DFT results

At the r2SCAN on HSE06 geometries level, the zirconium-magnesium pair (Zr(Hf)–Mg(Hf)) in baddeleyite-type HfO2 (charge -1, spin 1/2, about C1 symmetry, nucleus: O with 3 Hf at 2.04 to 2.18 Å, 2.71 Å from the atom with the most spin) (remark: this charge is never the stable one) shows a Voronoi atomic spin population ρ of 0.061 electrons.